crystal; space group; functional; result
Ba4FeBi3O12; Im-3m; DFT-r2SCAN; a-axis lattice constant 8.507 Å
CaMg6La; P-6m2; DFT-r2SCAN; "a-axis lattice constant 6.931 Å; cell length c 5.262 Å"